Calculated properties

compound	symmetry	system	theory	remark	result	measured
ThTeF2	Pmmn	-	B1WC	-	calculated E_g^dir 2.252 eV; median optical excitation energy 5.775 eV	-
monoclinic C15H7Cl2N4O2	P21/c	-	HSE06+D3(BJ)	doubtful: the cell isn't fully relaxed	calculated E_g^dir 0.815 eV; harmonic mean of the directional hole effective masses 1.993 m_0	-
cubic La3Cu3Sb4	I-43d	at 6 GPa	HSEsol	-	calculated E_g^dir 0.632 eV; median optical excitation energy 2.535 eV	-
orthorhombic CsPbBr3	Pnma	-0.8% uniaxial strain along [010]	DFT-HSE06	-	calculated E_g^dir 3.884 eV; median optical excitation energy 6.951 eV	-
triclinic C20H10N2	P-1	at 4.5 GPa	r2SCAN+D4	-	calculated E_g^dir 0.691 eV	-
Sc2Se3	Fddd	-2% biaxial strain in the (001) plane	DFT-HSE06	-	calculated E_g^dir 1.277 eV; strain energy 6.753 meV per atom; mean biaxial stress (tension positive) -2.378 GPa	unstrained Sc2Se3 (Fddd): band gap = 2.13 eV
C16H4I4N4	P-1	at 1.5 GPa	r2SCAN+D3(BJ)	-	calculated E_g^dir 1.353 eV	-
InAl3AsSb3	Pmm2	-	SOGGA11	-	calculated E_g^dir 0.383 eV	-
tetragonal KNa2PO4	I-42m	-	DFT-HSE06	-	calculated E_g^dir 6.430 eV	-
monoclinic CsLiTeBr4Cl2	C2	at 8 GPa	AM05	-	calculated E_g^dir 2.283 eV	-
rhombohedral Ag2HfWO6	R3	-	M06-HF	-	calculated E_g^dir 10.75 eV	-
rhombohedral Ga2Al5P7	R3m	-	HLE17	-	calculated E_g^dir 2.548 eV	-
tetragonal AgAlGeS4	I-4	ε_[001] = -1%, uniaxial	SCAN0	-	calculated E_g^dir 4.336 eV; median optical excitation energy 7.885 eV	-
rhombohedral Sr2CuO2I	R-3m	under biaxial strain of -2.4% in the (0001) plane	sX-LDA	-	calculated E_g^dir 3.513 eV	-
MgO	Pm-3m	at 8 GPa	DD-RSH-CAM	-	calculated E_g^dir 7.550 eV	MgO (rock-salt, Fm-3m) at ambient pressure: band gap = 8.0 eV (approximate value)
monoclinic Bi3SbV4O16	P2	under biaxial strain of +0.8% in the (100) plane	DFT-HSE06	-	calculated E_g^dir 3.043 eV	-